DFT results

When andalusite (Al2SiO5) (+4.5% uniaxial strain along [001]) is calculated with r²SCAN+rVV10, the electron band mass is 0.44 m_0.
When ZnCdSSe in Pm (-2% uniaxial strain along [010]) is calculated with r2SCAN, the maximum first-shell Cd–neighbour separation r_max is 2.635 Å and the average lateral strain is 0.623 %.
When ordered Ta0.5Nb0.5N in P-6m2, No. 187 (+3.6% shear strain between [1-100] and [0001]) is calculated with r2SCAN, the DOS near EF (about ±0.2 eV) is 0.170 states/eV per atom and the ⟨vF⟩ is 4.625 10⁵ m/s.
Experiment gives W (Im-3m) a shear modulus of 160.6 GPa (bcc), a Young's modulus of 407 GPa (bcc, 298 K), a C11 of 517 GPa (bcc, single crystal) and a C12 of 199 GPa (single crystal, 298 K). We ran LDA on W and found that its DOS near EF (about ±0.2 eV) is 0.475 states/eV per atom, its ⟨vF⟩ is 8.444 10⁵ m/s, its Voigt–Reuss–Hill shear modulus is 160.4 GPa, its Hill-averaged Young's modulus is 415.3 GPa, its single-crystal elastic constant C11 is 570.2 GPa and its single-crystal elastic constant C12 is 220.2 GPa.
We ran PET-OMat-S (machine-learned potential) on Ni3Sn2Bi2 in C2/m (+1.5% biaxial strain in the (001) plane) and found that its V/N is 20.0 Å³/atom.
We ran TPSS on GeZrO4 in P-4m2, No. 115 and found that its E_f is -2.35 eV atom⁻¹.
When hexagonal VB2 (+1.6% uniaxial strain along [1-100], other dimensions held) is calculated with PBE (remark: without LO-TO splitting), the highest Γ-point phonon frequency is 904 cm-1.
We ran PBE+D3(BJ) on Ag3AuI4 in P3m1 (-0.5% biaxial strain in the (0001) plane) and found that its V/N is 30.5 Å³/atom.
When AuBiSe2 (gold bismuth selenide) in P3m1, No. 156 (at 8 GPa) is calculated with PBE, the DOS near EF (about ±0.2 eV) is 0.704 states/eV per atom.
We ran PBEsol+D3(BJ) on rhombohedral Sb in R-3m, No. 166 (remark: doubtful) and found that its DOS near EF (about ±0.2 eV) is 0.086 states/eV per atom.
We ran PBE on a sheet of Nb2Se3S (+1.5% biaxial strain in its plane) (remark: doubtful) and found that its work function Φ is 5.69 eV.
When WS2 (tungsten sulfide) in P63/mmc, No. 194 (+3% uniaxial strain along [11-20], other dimensions held) is calculated with RPBE (remark: doubtful: it includes the strain energy of another functional's geometry), the E_strained − E_unstrained is -9.855 meV atom⁻¹.